Simulation summary

When Ga3Te2 in P3m1, trigonal is calculated with r2SCAN+rVV10, the energy of formation is -0.26 eV per atom.
We ran r2SCAN on MnFe2Co2 in R-3m, rhombohedral and found that its net moment is 2.51 μB per atom.
When the (10-12) surface of Cr2Ru3Al in P-3m1 is calculated with r2SCAN, the work function is 4.69 eV.
When Co2FeRuS5 in P2_1, monoclinic is calculated with r2SCAN+rVV10, the density is 5.53 g/cm³, the energy above competing phases is 93 meV/atom, the cohesive energy is 4.61 eV/atom and the states at Fermi level is 0.10 per eV per atom.